Simulation summary

Ba3Cu4Zn2 in C2/m, monoclinic / r2SCAN / intensity reflection coefficient at 450 nm 54 % / intensity reflection coefficient at 550 nm 59 % / intensity reflection coefficient at 633 nm 61 % / intensity reflection coefficient at 650 nm 62 %
Sr3Pd2Au2Ge4 in Immm, orthorhombic / r2SCAN / intensity reflection coefficient at 450 nm 40 % / intensity reflection coefficient at 550 nm 48 % / intensity reflection coefficient at 633 nm 49 % / intensity reflection coefficient at 650 nm 49 %
YAu4Zn6 in P-6m2, hexagonal / r2SCAN / intensity reflection coefficient at 450 nm 68 % / intensity reflection coefficient at 550 nm 71 % / intensity reflection coefficient at 633 nm 74 % / intensity reflection coefficient at 650 nm 74 %
LiBaRh2As2 in P-3m1, trigonal / r2SCAN / intensity reflection coefficient at 450 nm 36 % / intensity reflection coefficient at 550 nm 49 % / intensity reflection coefficient at 633 nm 46 % / intensity reflection coefficient at 650 nm 45 %
Ni6InSb in Pmm2, orthorhombic / r2SCAN / intensity reflection coefficient at 450 nm 44 % / intensity reflection coefficient at 550 nm 55 % / intensity reflection coefficient at 633 nm 60 % / intensity reflection coefficient at 650 nm 60 %
MoNiP in P-62m, hexagonal / r2SCAN / intensity reflection coefficient at 450 nm 48 % / intensity reflection coefficient at 550 nm 49 % / intensity reflection coefficient at 633 nm 49 % / intensity reflection coefficient at 650 nm 50 %
Y6Bi2Sb3Te in C2/m / r2SCAN+rVV10 / intensity reflection coefficient at 450 nm 39 % / intensity reflection coefficient at 550 nm 39 % / intensity reflection coefficient at 633 nm 38 % / intensity reflection coefficient at 650 nm 38 %
Y2AgAl in P4/mmm, tetragonal / r2SCAN / intensity reflection coefficient at 450 nm 47 % / intensity reflection coefficient at 550 nm 58 % / intensity reflection coefficient at 633 nm 59 % / intensity reflection coefficient at 650 nm 59 %
ZrZnGa in P-6m2, hexagonal / r2SCAN / intensity reflection coefficient at 450 nm 43 % / intensity reflection coefficient at 550 nm 48 % / intensity reflection coefficient at 633 nm 50 % / intensity reflection coefficient at 650 nm 50 %
Sr2BiAs2 in P4/mbm / r2SCAN+rVV10 / intensity reflection coefficient at 450 nm 47 % / intensity reflection coefficient at 550 nm 46 % / intensity reflection coefficient at 633 nm 48 % / intensity reflection coefficient at 650 nm 48 %
Sc3Ni7Cu2 in R-3m, rhombohedral / r2SCAN / intensity reflection coefficient at 450 nm 57 % / intensity reflection coefficient at 550 nm 63 % / intensity reflection coefficient at 633 nm 66 % / intensity reflection coefficient at 650 nm 66 %
LaSc2In3 in P4/mmm / r2SCAN / intensity reflection coefficient at 450 nm 51 % / intensity reflection coefficient at 550 nm 56 % / intensity reflection coefficient at 633 nm 56 % / intensity reflection coefficient at 650 nm 57 %
YbMg2Bi2 in P-3m1, trigonal / r2SCAN+rVV10 / intensity reflection coefficient at 450 nm 48 % / intensity reflection coefficient at 550 nm 39 % / intensity reflection coefficient at 633 nm 35 % / intensity reflection coefficient at 650 nm 34 %
BaBr3 in P2_1/m, monoclinic / r2SCAN+rVV10 / intensity reflection coefficient at 450 nm 35 % / intensity reflection coefficient at 550 nm 37 % / intensity reflection coefficient at 633 nm 38 % / intensity reflection coefficient at 650 nm 38 %
Ba5La3Se8 in R-3m, rhombohedral / r2SCAN+rVV10 / intensity reflection coefficient at 450 nm 13 % / intensity reflection coefficient at 550 nm 7 % / intensity reflection coefficient at 633 nm 6 % / intensity reflection coefficient at 650 nm 6 %
Ca3Zn3Ga2 in Cmcm, orthorhombic / r2SCAN / intensity reflection coefficient at 450 nm 55 % / intensity reflection coefficient at 550 nm 61 % / intensity reflection coefficient at 633 nm 63 % / intensity reflection coefficient at 650 nm 63 %
Y6BiP2Te3 in C2/m, monoclinic / r2SCAN+rVV10 / intensity reflection coefficient at 450 nm 31 % / intensity reflection coefficient at 550 nm 28 % / intensity reflection coefficient at 633 nm 30 % / intensity reflection coefficient at 650 nm 29 %
PdAg3Au2 in P6/mmm, hexagonal / r2SCAN / intensity reflection coefficient at 450 nm 56 % / intensity reflection coefficient at 550 nm 62 % / intensity reflection coefficient at 633 nm 64 % / intensity reflection coefficient at 650 nm 65 %
Nb3Mo3SnSi in R3, rhombohedral / r2SCAN / intensity reflection coefficient at 450 nm 57 % / intensity reflection coefficient at 550 nm 59 % / intensity reflection coefficient at 633 nm 59 % / intensity reflection coefficient at 650 nm 58 %
Ca6Ag2Zn in Fmmm, orthorhombic / r2SCAN / intensity reflection coefficient at 450 nm 50 % / intensity reflection coefficient at 550 nm 77 % / intensity reflection coefficient at 633 nm 81 % / intensity reflection coefficient at 650 nm 81 %
VFeRhIr in I-4m2, tetragonal / r2SCAN / intensity reflection coefficient at 450 nm 67 % / intensity reflection coefficient at 550 nm 65 % / intensity reflection coefficient at 633 nm 63 % / intensity reflection coefficient at 650 nm 63 %
LaPtAl in P-62m, hexagonal / r2SCAN / intensity reflection coefficient at 450 nm 49 % / intensity reflection coefficient at 550 nm 54 % / intensity reflection coefficient at 633 nm 50 % / intensity reflection coefficient at 650 nm 52 %
CaScAu2 in P4/mmm, tetragonal / r2SCAN / intensity reflection coefficient at 450 nm 37 % / intensity reflection coefficient at 550 nm 32 % / intensity reflection coefficient at 633 nm 46 % / intensity reflection coefficient at 650 nm 53 %
TiTaTe4 in C2/m, monoclinic / r2SCAN+rVV10 / intensity reflection coefficient at 450 nm 33 % / intensity reflection coefficient at 550 nm 30 % / intensity reflection coefficient at 633 nm 36 % / intensity reflection coefficient at 650 nm 38 %
Hf6WZn5 in Cmmm, orthorhombic / r2SCAN / intensity reflection coefficient at 450 nm 52 % / intensity reflection coefficient at 550 nm 53 % / intensity reflection coefficient at 633 nm 53 % / intensity reflection coefficient at 650 nm 53 %
ScHfNi2 in Amm2, orthorhombic / r2SCAN / intensity reflection coefficient at 450 nm 50 % / intensity reflection coefficient at 550 nm 53 % / intensity reflection coefficient at 633 nm 56 % / intensity reflection coefficient at 650 nm 56 %
ScTiCu in P4/nmm, tetragonal / r2SCAN / intensity reflection coefficient at 450 nm 47 % / intensity reflection coefficient at 550 nm 62 % / intensity reflection coefficient at 633 nm 59 % / intensity reflection coefficient at 650 nm 59 %
La2NiAl7 in I4_1md, tetragonal / r2SCAN / intensity reflection coefficient at 450 nm 57 % / intensity reflection coefficient at 550 nm 57 % / intensity reflection coefficient at 633 nm 59 % / intensity reflection coefficient at 650 nm 59 %
MgPd3Zn3 in R-3m / r2SCAN / intensity reflection coefficient at 450 nm 50 % / intensity reflection coefficient at 550 nm 63 % / intensity reflection coefficient at 633 nm 75 % / intensity reflection coefficient at 650 nm 76 %
BaRuSi in P4/nmm, tetragonal / r2SCAN / intensity reflection coefficient at 450 nm 38 % / intensity reflection coefficient at 550 nm 32 % / intensity reflection coefficient at 633 nm 31 % / intensity reflection coefficient at 650 nm 31 %
BaAuIn in P-6m2 / r2SCAN / intensity reflection coefficient at 450 nm 48 % / intensity reflection coefficient at 550 nm 57 % / intensity reflection coefficient at 633 nm 58 % / intensity reflection coefficient at 650 nm 58 %
Sr2Ir2Si2B in C2/m, monoclinic / r2SCAN / intensity reflection coefficient at 450 nm 37 % / intensity reflection coefficient at 550 nm 40 % / intensity reflection coefficient at 633 nm 37 % / intensity reflection coefficient at 650 nm 37 %